DFT results

Crystal & System & Method & Change in the cell's outward dipole (at the transition state, from the surface before the step) [e Å] & Hirshfeld charge of the reacting F atom (at the transition state) [e] & Hirshfeld charge of the reacting H atom (at the transition state) [e] & Change in the cell's outward dipole (with the products adsorbed, from the surface before the step) [e Å] \\
\hline
Si(100)-(2×1), with one F on each dimer atom & etch step (*Si)2(*SiF)SiF + HF(g) → (*Si)2SiF2 + *SiHF (HF breaking the Si-Si dimer bond; biaxially strained by +2%), 1.23 nm² cell & r²SCAN+rVV10 & 0.18 & -0.05 & 0.13 & 0.11 \\